First-principles data

A Ga atom (bonded to 4 O; 3.80 Å from the defect) at an O vacancy (charge 0; the missing O was bonded to 3 In and 1 Zn; nearest metals In at 1.7 Å, In at 2.1 Å, Zn at 2.3 Å, In at 2.4 Å and Zn at 3.3 Å) in amorphous In-Ga-Zn-O (In:Ga:Zn = 4:1:1) was studied in HSE06 on r²SCAN geometries (remark: such values missed their lab check; a learned potential made the glass; it may ionize in a larger cell), where its C_Q(⁷¹Ga) equals -25.8 MHz.
A Ga atom (bonded to 6 O; 2.65 Å from the defect) at interstitial H (charge +1; as a hydroxyl; nearest metals Ga at 2.3 Å, Ga at 2.6 Å, Ga at 2.7 Å, Ga at 2.8 Å and Ga at 2.9 Å) in non-crystalline Ga₂O₃ was studied in DFT-r2SCAN (remark: such values missed their lab check; a learned potential made the glass; includes a lasting rearrangement of the glass), where its C_Q(⁷¹Ga) equals 10.2 MHz and its asymmetry ηQ of the quadrupole coupling tensor equals 0.60.
A Ga atom (bonded to 4 O at 1.80 to 1.92 Å) (the higher in coupling of 2 such) in amorphous In-Ga-O with In:Ga = 3:1 (sample 3, generated by quenching, no defect introduced) was studied in LAK on r²SCAN geometries (remark: such values missed their lab check; a learned potential made the glass), where its C_Q(⁷¹Ga) equals 21.1 MHz.
Within DFT-r2SCAN, a Ga atom (bonded to 4 O; 3.14 Å from the defect) at an O vacancy holding one H (charge +1; as H on metal; the missing O was bonded to 3 Ga; nearest metals Ga at 1.8 Å, Ga at 2.3 Å, Ga at 2.8 Å, Ga at 3.0 Å and Ga at 3.1 Å) in amorphous In-Ga-Zn-O (In:Ga:Zn = 1:4:1) (remark: such values missed their lab check; a learned potential made the glass) is found to have a C_Q(⁷¹Ga) of 25.8 MHz and an asymmetry ηQ of the quadrupole coupling tensor of 0.79.
Within LAK on r²SCAN geometries, a Ga atom (bonded to 5 O; 2.74 Å from the defect) at interstitial H (charge +1; as a hydroxyl; nearest metals In at 2.3 Å, Zn at 2.4 Å, Zn at 2.4 Å, Ga at 2.7 Å and In at 2.8 Å) in InGaZnO₄ quenched into the amorphous state at 3 K ps⁻¹ (remark: such values missed their lab check; a learned potential made the glass; includes a lasting rearrangement of the glass) is found to have a C_Q(⁷¹Ga) of -7.2 MHz.
Within r²SCAN with semicore states, a Ga atom (bonded to 5 O at 1.91 to 1.98 Å) in amorphous In-Ga-Zn-O (In:Ga:Zn = 2:2:1) (sample 4, generated by quenching, no defect introduced) (remark: such values missed their lab check; a learned potential made the glass) is found to have a C_Q(⁷¹Ga) of -16.0 MHz.
Within HSE06 on r²SCAN geometries, a Ga atom (bonded to 4 O; 3.30 Å from the defect) at interstitial H (charge -1; as a hydroxyl; nearest metals Ga at 2.3 Å, Zn at 2.5 Å, Zn at 2.8 Å, Zn at 2.9 Å and Zn at 3.0 Å) in amorphous Ga-Zn oxide (Ga:Zn = 1:1) (remark: such values missed their lab check; a learned potential made the glass; metals trap two of the electrons, and in HSE06 such forms are almost never as stable as charge +1; includes a lasting rearrangement of the glass) is found to have a C_Q(⁷¹Ga) of -17.7 MHz.
Within DFT-r2SCAN, a Ga atom (bonded to 5 O at 1.87 to 2.08 Å) in amorphous Ga-Zn-O with Ga:Zn = 1:2 (sample 1, generated by quenching, no defect introduced) (remark: such values missed their lab check; a learned potential made the glass) is found to have a C_Q(⁷¹Ga) of -10.7 MHz and an asymmetry ηQ of the quadrupole coupling tensor of 0.34.
Within HSE06 on r²SCAN geometries, a Ga atom (bonded to 4 O; 2.83 Å from the defect) at an O vacancy holding two H (charge 0; as two H on metals; the missing O was bonded to 1 In and 3 Ga; nearest metals Ga at 2.1 Å, Ga at 2.1 Å, In at 2.3 Å, Ga at 2.8 Å and In at 3.5 Å) in amorphous In-Ga-O with In:Ga = 1:5 (remark: such values missed their lab check; a learned potential made the glass) is found to have a C_Q(⁷¹Ga) of 15.8 MHz.
A Ga atom (bonded to 4 O at 1.82 to 1.88 Å) (the lower in coupling of 2 such) in amorphous In-Ga-Zn-O (In:Ga:Zn = 1:1:4) (sample 4, generated by quenching, no defect introduced) was studied in LAK on r²SCAN geometries (remark: such values missed their lab check; a learned potential made the glass), where its C_Q(⁷¹Ga) equals 8.8 MHz.
A Ga atom (neighbours O at 1.84, 1.85 and 1.87 Å; H at 1.59 Å; nearest metal Ga at 3.08 Å; 1.59 Å from the defect) at an O vacancy holding two H (charge 0; as two H on metals; the missing O was bonded to 2 In and 1 Ga; nearest metals Ga at 1.8 Å, In at 2.1 Å, In at 2.4 Å, Ga at 3.4 Å and Zn at 3.5 Å) in amorphous In-Ga-Zn oxide (In:Ga:Zn = 3:1:2) was studied in DFT-r2SCAN (remark: such values missed their lab check; a learned potential made the glass; the sign means little, as η is near 1), where its C_Q(⁷¹Ga) equals -12.0 MHz and its asymmetry ηQ of the quadrupole coupling tensor equals 0.88.
A Ga atom (bonded to 5 O; 2.96 Å from the defect) at interstitial H (charge -1; as a hydroxyl; nearest metals Zn at 2.3 Å, Zn at 2.5 Å, In at 2.5 Å, In at 2.8 Å and Ga at 3.0 Å) in amorphous In-Ga-Zn-O (In:Ga:Zn = 3:1:1) was studied in DFT-r2SCAN (remark: such values missed their lab check; a learned potential made the glass; metals trap two of the electrons, and in HSE06 such forms are almost never as stable as charge +1; includes a lasting rearrangement of the glass), where its C_Q(⁷¹Ga) equals -15.9 MHz and its asymmetry ηQ of the quadrupole coupling tensor equals 0.08.